Computed values

Mg4SSe2Te (P-4m2), +1.6% uniaxial strain along [110] | r²SCAN | volume: 27.1 Å³/atom
ZrTi2O (zirconium titanium oxide) (Cmmm) | LAK | volume: 15.4 Å³/atom